Simulation summary

Q: What does PBEsol give for ordered AlP₀.₈As₀.₂ (I4̄, no. 82) (biaxially strained by -1% in the (001) plane)?
A: The lowest optical-branch frequency at the BZ center (negative for an imaginary mode) is 133.6 cm-1, the average electronic part of the relative permittivity is 8.555 and the static refractive index n(0) averaged over directions is 2.925.

Task: estimate the mBJ result for InGa₂Al₃N₆ (Cm, no. 8).
Answer: hole effective mass mh* harmonically averaged over directions 0.734 m_0

Task: estimate the r²SCAN+SOC result for B2 ScMg (Pm-3m).
Answer: cell volume per atom 23.3 Å³/atom

Q: What does PET-OMAD-S (machine-learned potential) give for CaZn₂N₂ (P3̄m1, no. 164)?
A: The cell volume per atom is 12.1 Å³/atom.

Q: What does LDA give for Ti (Im-3m)?
A: The near-Fermi-level density of states (DOS, window half-width ≈ 0.2 eV) is 2.010 states/eV per atom and the ⟨vF⟩ is 3.266 10⁵ m/s.

Task: estimate the PBEsol result for MoAl₃ (I4/mmm, no. 139) (ε_[110] = +1.6%, uniaxial).
Answer: calculated band gap 0.00 eV
Experimentally, unstrained MoAl3 (phase not stated) has a band gap of 0 eV (metallic, no gap).

Task: estimate the PET-MAD-S 1.6 (machine-learned potential) result for InGaS₃ (Cm, no. 8) (remark: doubtful: it relaxed to a cell whose proportions differ from the given one's by over 8%; without LO-TO splitting).
Answer: highest phonon wavenumber at q = 0 (without LO–TO splitting) 386 cm-1

Task: estimate the PW91 result for InGaNAs (P3m1).
Answer: near-Fermi-level density of states (DOS, window half-width ≈ 0.2 eV) 0.123 states/eV per atom

Q: What does PET-OMat-S (machine-learned potential) give for Al₈C₃Ge₃ (C2/m, no. 12)?
A: The cell volume per atom is 16.3 Å³/atom.

Q: What does PBE give for InGaAlN₃ (P3m1, no. 156) (biaxially strained by -0.75% in the (112̄0) plane)?
A: The low-frequency dielectric constant is 41.8.

Task: estimate the PBE result for AuAg₂Sn (P3m1, no. 156) (remark: without LO-TO splitting).
Answer: highest phonon wavenumber at q = 0 (without LO–TO splitting) 145 cm-1

Q: What does MACE-MPA-0 (machine-learned potential) give for InGa2AlO6 (R3) (R3 order with 42% unlike pairs)?
A: The cell volume per atom is 10.4 Å³/atom.